Simulation summary

With DD-RSH-CAM, we obtain for antisite B on the N sublattice in monoclinic lithium boron nitride (site 4e at 0.07 0.56 0.78) a (+1/+2) CTL above the VBM of 0.29 eV, a (+1/+2) CTL below the CBM of 5.64 eV, a (0/+1) CTL above the VBM of 1.60 eV, a (0/+1) CTL below the CBM of 4.32 eV, a (-1/0) CTL above the VBM of 3.44 eV and a (-1/0) CTL below the CBM of 2.48 eV.
Calculations on O replacing Sb in half-Heusler niobium iron antimonide (in the growth that favours it most) with r2SCAN with HSE06 band edges (remark: further charges may be stable) yield a formation energy with the Fermi level at midgap of 6.36 eV.
With r2SCAN+rVV10 with HSE06 band edges, we obtain for a vacancy on the O sublattice in Te4O9 (space group #148) (site 18f at 0.02 0.17 0.26) (remark: further charges may be stable) a (0/+2) CTL above the VBM of 1.59 eV and a (0/+2) CTL below the CBM of 1.98 eV.
With r²SCAN, we obtain for the (0 1 0) Li4O6 surface (space group #9) (O (out of 3 O) termination above 2 O, O, 2 Li, 2 Li, O, 2 O, 3 O, 2 Li, 2 Li, 3 O, 2 O, O, 2 Li, 2 Li, O, 2 O, 3 O and 2 Li) a work function φ of 5.71 eV.